- Mn₄P (Pm3̄m, cubic): DFT (PBE) (remark: not the ground state) lowest optical phonon at the zone centre (negative if imaginary) -122.7 cm⁻¹
- Fe₆Co (C2/m, monoclinic): MEAM (force field) lowest optical phonon at the zone centre (negative if imaginary) 93.73 cm⁻¹